{"compound": "intermetallic ScNi", "space_group": "Pm3̄m, cubic", "system": "(110) surface, thickness t = 4.4 Å", "method": "PBEsol", "E_vac − E_F [eV]": 3.3}
{"compound": "CdBaOS", "space_group": "P6₃mc, hexagonal", "system": "(112̄0) surface, thickness t = 4.2 Å", "method": "r²SCAN", "ionization potential [eV]": 4.7}
{"compound": "intermetallic Au₃Ag₂", "space_group": "P4/m, tetragonal", "system": "(110) surface, thickness t = 18.0 Å", "method": "HSE06", "density of states N(E) averaged over approximately E_F ± 0.2 eV [states/eV per atom]": 0.219}
{"compound": "intermetallic Ti₃Mo₂Pt", "space_group": "P4/mmm, tetragonal", "system": "(110) surface, thickness t = 6.7 Å", "method": "LDA", "computed E_gap [eV]": 0.0}
{"compound": "CsSnF3", "space_group": "Pnma", "system": "(010) surface, 9.0 Å film", "method": "HSE06", "electron affinity χ [eV]": 1.0}
{"compound": "GaBP₂", "space_group": "Pmc2₁, orthorhombic", "system": "neutral boron vacancy (VB), 32-site supercell, all Δμ = 0 relative to the elemental phases", "method": "r²SCAN", "energy of formation [eV]": 3.1}
{"compound": "Hf2TaAu", "space_group": "P4/mmm", "method": "r²SCAN", "volume per atom [A^3/atom]": 20}
{"compound": "Ta2Si", "space_group": "I4/mcm", "system": "Mg substituting for Si, 1 in 8", "method": "HSE06", "density of states N(E) averaged over approximately E_F ± 0.4 eV [states/eV per atom]": 0.448}
{"compound": "magnesium ruthenium cobalt silicide MgRuCoSi", "space_group": "F4̄3m, cubic", "system": "(110) surface, thickness t = 8.2 Å", "method": "PET-OMat-S (machine-learned potential)", "surface formation energy [J/m2]": 1.5}
{"compound": "molybdenum nickel silicide MoNi₂Si₂", "space_group": "P4/mbm, tetragonal", "method": "rVV10", "density of states N(E) averaged over approximately E_F ± 0.2 eV [states/eV per atom]": 0.155}
{"compound": "Ga₅N₄As", "space_group": "R3m, rhombohedral", "method": "r²SCAN", "unit-cell parameter a [angstrom]": 3.321, "lattice parameter c [angstrom]": 41.66}
{"compound": "Mo₃TiSi₂C₆", "space_group": "P3m1, trigonal", "system": "boron incorporated on the carbon sublattice (BC) (site 5 of 6), on 1 of 24 sublattice sites", "method": "LDA", "remark": "doubtful: it includes the strain energy of another functional's geometry", "ΔE_sub [eV]": 0.6}
{"compound": "ordered Sr₀.₅Ca₀.₅ZnSn", "space_group": "P3m1, trigonal", "system": "(112̄0) surface, thickness t = 7.0 Å", "method": "PBEsol", "E_vac − E_F [eV]": 3.8}
{"compound": "Co2Ga3Sn", "space_group": "Fmm2", "method": "r²SCAN", "mean separation ⟨d⟩ between gallium and its 15 closest neighbors [angstrom]": 3.027}
{"compound": "orthorhombic SmAg2Si2", "space_group": "Fmmm, No. 69", "system": "substitutional Sc on the Sm site, 1/6 substitution", "method": "PET-OMat-S (machine-learned potential)", "ΔE_sub [eV]": 1.1}
{"compound": "silver cadmium tin selenide Ag₂CdSnSe₄", "space_group": "Pm, monoclinic", "system": "neutral tin-on-cadmium antisite defect (SnCd), 32-site supercell, all Δμ = 0 relative to the elemental phases", "method": "SevenNet-l3i5+D3(BJ) (machine-learned potential)", "energy of formation [eV]": -0.1}
{"compound": "intermetallic TaW₄Mo₅", "space_group": "P4/mmm, tetragonal", "system": "(101) surface, thickness t = 12.4 Å", "method": "r²SCAN", "remark": "doubtful", "density of states N(E) averaged over approximately E_F ± 0.2 eV [states/eV per atom]": 0.653}
{"compound": "intermetallic V₅Mo", "space_group": "Cmmm, orthorhombic", "system": "(100) surface, thickness t = 6.3 Å", "method": "PET-MAD-S 1.6 (machine-learned potential)", "surface formation energy [J/m2]": 2.8}
{"compound": "intermetallic Zr₆AuBi₂", "space_group": "P31m, trigonal", "system": "neutral gold-on-zirconium antisite defect (AuZr) (11-fold site), 27-site supercell, all Δμ = 0 relative to the elemental phases", "method": "r²SCAN", "energy of formation [eV]": 1.4}
{"compound": "intermetallic RhBi₄", "space_group": "C2/m, monoclinic", "system": "neutral rhodium vacancy (VRh), supercell of 30 atoms", "method": "PBEsol", "density of states N(E) averaged over approximately E_F ± 0.4 eV [states/eV per atom]": 0.542}
{"compound": "intermetallic V₅WRu₄", "space_group": "P4/mmm, tetragonal", "system": "(110) surface, thickness t = 6.3 Å", "method": "r²SCAN", "average nearest-neighbor distance [angstrom]": 2.533, "film thickness (nucleus to nucleus) [angstrom]": 4.350, "shortest interatomic contact [angstrom]": 2.450}
{"compound": "Sr₂SbBr", "space_group": "I4₁/amd, tetragonal", "method": "mTASK", "computed E_gap [eV]": 2.5}
{"compound": "intermetallic Ag₃Al", "space_group": "R3̄m, rhombohedral", "method": "LDA", "remark": "doubtful: it includes the strain energy of another functional's geometry", "formation enthalpy [eV per atom]": 0.0}
{"compound": "sodium silver thallium fluoride Na₂AgTlF₆", "space_group": "R3, rhombohedral", "system": "tin incorporated on the thallium sublattice (SnTl), on 1 of 4 sublattice sites", "method": "LDA", "computed highest occupied to lowest unoccupied eigenvalue gap [eV]": 0.000}